First-principles data

| Formula | Method | Remark | Thermochemical reaction threshold ΔE(0 K) [eV] |
|---|---|---|---|
| the gas-phase ion-pair formation e⁻ + RhCp → Rh⁺ + Cp⁻ + e⁻ | ωB97M-V//ωB97X-D3(BJ) | not checked against measurements; an atom's spin-orbit lowering may be too small | 8.62 |
| gas-phase dissociative electron attachment e⁻ + IrMeF → IrF + CH3⁻ | PBE0-D3(BJ)//ωB97X-D3(BJ) | not checked against measurements; includes a large, rough spin-orbit shift; a ground state's spin is unsure | 2.93 |